Computed values

r²SCAN predicts that Sn segregated at the Σ3 (111)[11̄0] symmetric tilt grain boundary in fcc Ir (substituting for Ir on the boundary plane, one solute atom per 0.77 nm²) (remark: this method missed its lab check) has a segregation energy from a substitutional site in bulk Ir (negative if bound) of -0.10 eV.